First-principles data

According to PBEsol, the HfN/2.1 nm HfO2/0.5 nm SiO2 gate stack with 3 N in the O layer has a work of separation of 8.56 J/m².
According to r²SCAN+rVV10, a (111) slab of niobium iron antimonide half-Heusler (without spin polarization) (remark: may be polar) has a surface energy of 2.31 J/m2.
At the VASP (PBEsol with hybrid band edges) level, GaAs, doped with 10^20.7 cm⁻³ Zn, grown at 1000 °C with anion share 0.6 shows a log10 of the holes per cm³ of 20.31, a log10 of the compensating charge per cm³ of 20.09, a log10 of the solubility per cm³ of 20.44 and a supersaturation of 0.0615 eV.
According to r2SCAN, Ti6N7 (space group Cmmm, no. 65) has a formation energy of -1.66 eV/atom.
When KPb2Cl5 (monoclinic, P21/c) is measured, the density is 4.63 g/cm³. At the r²SCAN+rVV10 level, potassium lead chloride (space group I4/mcm, no. 140) shows a density of 4.89 g/cm³, an energy above competing phases of 13 meV/atom and a cohesive energy of 3.39 eV/atom.
At the r2SCAN level, BiMgSbO6 (space group P42nm, no. 102) shows a formation energy of -1.67 eV/atom.
According to our DFT code (r²SCAN, Freysoldt), threefold vacancy beside Sc in HfO2 at Δμ(O) = −3 eV has a relaxation energy of the first electron of 1.06 eV, an optical depth of the first electron of 2.55 eV and a binding energy of 0.863 eV.
According to r²SCAN+rVV10, spinel CdIn2Se4 (space group Fd-3m) has a volume of 26.4 Å³/atom.
According to HSE06, HgGaIO6 (space group P312, no. 149) has a calculated least direct gap of 2.82 eV.
At the DFT code (LDA) level, Bi in Si(001) at +2% strain under Sb at Δμ = −0.52 eV shows a surface energy of 0.966 J/m², a clearing potential of -0.942 eV, a mean surface stress of 0.253 N/m, a distance to a phase boundary of 0.41 eV and a segregation energy of -1.66 eV.
According to r2SCAN, a (010) slab of orthorhombic beryllium silicon nitride (space group Pna21, no. 33) has a semilocal ionisation energy of 7.04 eV and a semilocal electron affinity of 1.25 eV.
At the r²SCAN+D4 level, hafnium nitride iodide (space group P4/nmm, no. 129) shows a formation energy of -1.57 eV/atom.
According to r2SCAN, CsCu5TeSe2 (space group Pm) has a magnetic moment of 0.00 μB/atom.
According to r2SCAN, the (001) surface of WMo7N12 (space group C2) has a work function of 7.15 eV.
At the DD-RSH-CAM, with the vacuum from r²SCAN+rVV10 level, a (0001) slab of lead(II) iodide (space group P-3m1, no. 164) shows an ionisation energy by DD-RSH-CAM at the most stable face of 6.60 eV and an electron affinity by DD-RSH-CAM of 3.43 eV.
According to r²SCAN with spin-orbit coupling, half-Heusler ZrIrAs has a split-off energy of the valence edge in r2SCAN of 0.672 eV, a spin splitting at the valence edge in r2SCAN of 2 meV, a spin splitting at the conduction edge in r2SCAN of 0.000 meV, a Rashba coefficient of the conduction edge in r2SCAN of 0.00 eV Å and a valley splitting of the valence edge in r2SCAN of 0.000 meV.
At the r2SCAN level, PaUAs4 (space group Pmma, no. 51) shows a density of 9.66 g/cm³, an energy above competing phases of -5 meV/atom, a cohesive energy of 4.87 eV/atom and a states at Fermi level of 0.42 per eV per atom.
At the PBE level, face-centered cubic aluminum shows a mean surface energy of 0.894 J/m².
According to r²SCAN+rVV10, Pb4CdO4I2 (space group C2/m, no. 12) has a volume of 23.2 Å³/atom.
At the the study of a defect (r²SCAN, against HSE06's band edges) level, interstitial hydrogen in ordered Na0.5Li0.5O (space group P63/mmc, no. 194) shows a defect's formation energy in mid-gap, under the growth that favours it of 0.91 eV.
According to PBE, AcThN2 (space group R-3m, no. 166) has a volume of 19.0 Å³/atom.
At the r²SCAN+rVV10 level, Hg4SiSe6 (space group Cc) shows a magnetic moment of 0.00 μB/atom.
According to PBE, the (001) surface of Ba2TaMo3P4 (space group P42/mcm) (another cut) has a surface energy of 1.06 J/m2.
According to r2SCAN, a (001) slab of CaRu2Si2 (space group I4/mmm, no. 139) (alternate slab termination) has a surface energy of 1.34 J/m2.
At the r2SCAN level, IrGaGe3 (space group P3121, no. 152) shows a magnetic moment of 0.00 μB/atom.
According to r2SCAN, ScPt3B (space group P4mm, no. 99) has a density of 14.18 g/cm³, a cohesive energy of 6.33 eV/atom and a states at Fermi level of 0.222 per eV per atom.
According to r²SCAN+rVV10, against HSE06's band edges, interstitial hydrogen in LiSrCuSe2 (space group Pnma, no. 62) has a defect's donor level, below the conduction-band bottom of 1.43 eV, a defect's acceptor level, above the valence-band top of 0.93 eV and a defect's deepest level, from the nearer band edge of 0.93 eV.
According to r²SCAN+rVV10, LiCu2I3 (space group Cmc21, no. 36) has a density of 5.02 g/cm³, an energy above competing phases of 33 meV/atom and a cohesive energy of 2.93 eV/atom.
According to r2SCAN, RbBiRh2O6 (space group R-3, no. 148) has a formation energy of -1.19 eV/atom.
According to r²SCAN+U, Na2MnTeO6 (space group R3, no. 146) has a volume of 12.0 Å³/atom.
At the r²SCAN+U, scaled to measurement level, beta-zinc pyrophosphate shows an energy of Mn²⁺'s emission from r2SCAN+U of 1.78 eV.
At the VASP (PBEsol with hybrid band edges) level, 7% AlAs-alloyed AlSb:Zn (N_Zn = 10^19.7 cm⁻³, T_growth = 900 °C, anion share = 0.7) (remark: in holes, at the solubility limit) shows a log10 of the doping limit per cm³ of 19.95.